Calculated properties

With LDA, we obtain for tetragonal RuTa ((001) biaxial strain, ε = -2%) a density of states within about 0.2 eV of the Fermi level of 0.982 states/eV per atom, a mean Fermi velocity of 5.322 10⁵ m/s, an energy relative to the unstrained cell of 12.12 meV/atom and a mean in-plane stress, positive in tension of -6.345 GPa.

Calculations on ordered Ge₂.₅Si₀.₅N₄ (space group R3̄m) ((0001) biaxial strain, ε = +3%) with PBE yield a volume of 10.5 Å³/atom.

Calculations on ordered CsCl₀.₅Br₀.₅ (space group P4/mmm) ((001) biaxial strain, ε = -1.5%) with PBEsol+D3(BJ) yield a mean electron effective mass of 0.49 m_e.

Calculations on Mg2TiGeO6 (space group R3) with PBEsol0 yield a computed smallest direct gap of 5.795 eV.